| formula | system | theory | remark | defect charge q stable over the whole Si0.75Ge0.25 bandgap [e] |
|---|---|---|---|---|
| In on Si's site with added H near the interface of SiO2 on Si0.75Ge0.25(001) strained to Si | depth in Si0.75Ge0.25 = 3.5 Å, relative to interface 1 | DFT-HSE06 | one site in one model; shallow levels aren't counted | 0.00 |